Calculations on PbGaF$_{5}$ (C2/c, #15) with HSE06+BSE yield an E$_{b}$ (lowest direct exciton) of 0.988 eV, a reflectance R at λ = 589 nm of 7.332 % and a RI at 589 nm of 1.743.
Calculations on V$_{2}$W$_{3}$Sn (Cmmm, #65) with DFT-PBEsol yield a formation energy from the elements of 0.2 eV per atom.